DFT results

Calculations on the gas-phase reaction GaEt2 → GaEt + Et with a collision-limit estimate on r2SCAN-D4//PBE0-D3(BJ) (remark: not checked against measurements) yield a log10 of an upper bound on the high-pressure rate constant in s⁻¹ (200 °C) of 5.6, a log10 of an upper bound on the high-pressure rate constant in s⁻¹ (300 °C) of 8.0 and a log10 of an upper bound on the high-pressure rate constant in s⁻¹ (400 °C) of 9.7.
Calculations on an isolated pair of neutral Be and Ti atoms (lowest electronic state found, relative to the separate atoms) with scalar-relativistic ωB97M-V (remark: not checked against measurements) yield an interaction energy (0.7 Å apart) of 89.62 eV, an interaction energy (0.8 Å apart) of 53.91 eV, an interaction energy (0.9 Å apart) of 32.27 eV, an interaction energy (1 Å apart) of 19.62 eV, an interaction energy (1.1 Å apart) of 12.39 eV and an interaction energy (1.2 Å apart) of 8.283 eV.
Calculations on the product complex of the gas-phase reaction WF6 + Si(OOH)(OSiH3)3 → W(OOSi(OSiH3)3)F5 + HF (singlet; second reactant: a molecular model of a hydroperoxide; surface modeled: silica) with PBE0-D3(BJ)//ωB97X-D3(BJ) (remark: not checked against measurements) yield an enthalpy at 298 K relative to the separated reactants of -9.5 kJ/mol.
With transition-state theory on r2SCAN+rVV10 (no better than guessing on published processes), we obtain for the initial uptake of Mo(CO)6 after the inhibitor HCOOH (100 Pa; a full layer wherever it stays) on bare Mo(110) against amorphous Si<sub>3</sub>N<sub>4</sub> having 4.3 NH<sub>2</sub> and 4.3 NH sites per nm² (partial pressure of the precursor: 10 Pa) (remark: this method missed its lab check on sticking probabilities; first steps on ideal surfaces, not a film's selectivity; one patch of a glass that a learned potential made; the slab has a lower form; this approach missed its lab check on selectivity; uptake on Si3N4 may be too high) a log10 of the uptake rate on Mo(110) over that on Si3N4 (150 °C) of -8.8 and a log10 of the uptake rate on Mo(110) over that on Si3N4 (250 °C) of -7.9.
With harmonic transition-state theory on rev-vdW-DF2, we obtain for the reaction Rh(hfac)(CO)2* + O* → Rh(CF3C(O)CC(CF3)O)(CO)2* + OH* on Rh(111) (hfac: hexafluoroacetylacetonate) (remark: this method missed its lab check on barriers) a log10 of the forward rate constant in s⁻¹ (200 °C, per site at unit coverages) of -4.8, a log10 of the forward rate constant in s⁻¹ (300 °C, per site at unit coverages) of -1.6, a log10 of the forward rate constant in s⁻¹ (400 °C, per site at unit coverages) of 0.7 and a log10 of the backward rate constant in s⁻¹ (300 °C, per site at unit coverages) of 2.4.
With PBEsol, we obtain for P21/c ZrO<sub>2</sub> with 12.5% of the cations replaced by C (fully relaxed, single Zr<sub>28</sub>C<sub>4</sub>O<sub>64</sub> SQS) (remark: not checked against measurements) a mean optical permittivity of 4.87.
With rev-vdW-DF2, we obtain for Al(C2H5) adsorbed on Al/Co-terminated CoAl(110) (remark: this method missed its lab check) a formation energy (against Al(s), CH4(g) and H2(g)) of -0.19 eV.
Calculations on Co(CO)3(NO) adsorbed on amorphous Si<sub>3</sub>N<sub>4</sub> with surface densities of 4.3 NH<sub>2</sub> and 4.3 NH per nm² (slab cell with a surface area of 1.16 nm²) with optB88-vdW//r2SCAN+rVV10 (remark: not checked against measurements; one patch of a glass that a learned potential made; the reference surface relaxed to a lower form; the slab has a lower form) yield a molecular adsorption energy (negative if bound) of -0.61 eV.
Calculations on rock salt-type AlN:Nd (8.33% of cations) (fully relaxed, single Al<sub>44</sub>Nd<sub>4</sub>N<sub>48</sub> SQS) with PBEsol (remark: not checked against measurements) yield a lattice constant a of 4.188 Å.
Calculations on the (Sn<sub>Hf</sub>–N<sub>i</sub>) defect complex in monoclinic hafnium dioxide (charge +1, C1 symmetry, local vibrational mode: the only one) with HSE06 at r2SCAN's lattice (remark: its lab check passed, but had no case like this) yield a harmonic wavenumber of 960 cm-1.
With ωB97X-D3(BJ), we obtain for the gas-phase reaction Hf(CH3O)3Cp + Si(OH)2(OSiH3)2 → Hf(OSi(OH)(OSiH3)2)(CH3O)2Cp + CH3OH (second reactant: a molecular model of a geminal silanol; surface modeled: silica) a reaction entropy at 298 K and 1 bar of -54.9 J/(mol K) and a zero-point contribution to the reaction enthalpy of 3.4 kJ/mol.
Calculations on the reaction Al* + F* + Sn(acac)2(g) → Al(acac)* + SnF(acac)(g) at a top Al atom (originally bonded to 3 O and 3 F) on α-Al<sub>2</sub>O<sub>3</sub>(0001) slab with a fluorinated surface holding 15.3 F per nm² (A = 1.37 nm² per surface cell) with rev-vdW-DF2//r2SCAN+rVV10 (remark: not checked against measurements) yield a reaction energy of the ligand's uptake of 1.36 eV.
With HSE06 on r2SCAN geometries, we obtain for an O atom (bonded to 1 Ga and 2 Zn; 3.71 Å from the defect) at interstitial H (charge -1; as a hydroxyl; nearest metals Zn at 2.4 Å, Zn at 2.4 Å, Zn at 2.5 Å, In at 2.7 Å and Ga at 2.8 Å) in InGaZnO<sub>4</sub> (amorphous) (remark: such values missed their lab check; a learned potential made the glass; metals trap two of the electrons, and in HSE06 such forms are almost never as stable as charge +1; includes a lasting rearrangement of the glass) a quadrupole coupling C_Q of ¹⁷O of 4.70 MHz.
With r²SCAN, we obtain for the C40 NbSi2(0001) / 7 atomic planes of N-terminated rock-salt TiN(111) / C40 NbSi2(0001) junction (bottom/middle/top, surface cell ratio 3:7:3, ε<sub>max</sub> = 3.3%, in-plane rotation of close-packed rows between adjacent crystals 17° (lower interface), 17° (upper interface)) (remark: an idealized interface) an interlayer spacing (between the lower NbSi2 and the TiN) of 1.67 Å, a shortest Si-N distance (between the lower NbSi2 and the TiN) of 1.84 Å, a shortest Si-Ti distance (between the lower NbSi2 and the TiN) of 2.92 Å, a shortest Nb-N distance (between the lower NbSi2 and the TiN) of 2.08 Å and a shortest Nb-Ti distance (between the lower NbSi2 and the TiN) of 2.80 Å.
Calculations on a Zn atom (bonded to 4 O at 1.85 to 2.10 Å; 2.1 Å from the defect's centre; 1.4 Å into the amorphous HfO2 from the interface) at an O vacancy with added 2 F (charge 0; 0.8 Å into the amorphous HfO2 from the interface) in a stack of non-crystalline HfO<sub>2</sub> layer over a non-crystalline InGaZnO<sub>4</sub> underlayer with PBEsol ΔSCF on HSE06 geometries (remark: atoms' shifts narrowly missed their lab check; one small model of the interface; includes a wider rearrangement of the stack; atoms move off their sites; the band offset between the layers probably has the wrong sign) yield a core-level Zn 2p binding-energy shift (relative to the mean line inside the amorphous InGaZnO4 without the defect) of -0.26 eV, an initial-state part of the Zn 2p shift (relative to the mean line inside the amorphous InGaZnO4 without the defect) of -0.25 eV and a final-state (screening) part of the Zn 2p shift (relative to the mean line inside the amorphous InGaZnO4 without the defect) of -0.01 eV.
With HSE06+D3(BJ)//r2SCAN+rVV10, we obtain for an isolated Al adatom on the clean p(2×2) buckled-dimer Si(100) surface (remark: the same calculation in r2SCAN+rVV10 missed its lab check on metal adatoms; D3's coefficients switch near this geometry; may depend on the cell and k-mesh) an adsorption energy from the free atom (negative if bound) of -3.044 eV.